Calculated properties

Task: estimate the PBEsol result for AlIn2NP2 in Pm.
Answer: energy of mixing ΔE_mix (reference states: In3NP2 and Al3NP2, both in space group Pm) 27.64 meV per atom